Simulation summary

r²SCAN+D3(BJ) gives ZrTaSTe₃ [P3m1, no. 156] an electronic DOS in a window of about ±0.4 eV centered on the Fermi energy of 0.422 states/eV per atom. DFT-r2SCAN gives Pd₂AgZn [P4/mmm, no. 123] an electronic DOS in a window of about ±0.4 eV centered on the Fermi energy of 0.232 states/eV per atom.